Computed values

ZrLa$_{2}$MgO$_{6}$ (#148), +1% biaxial strain in the (0001) plane; HSE; strain normal to the (0001) plane: -0.616 %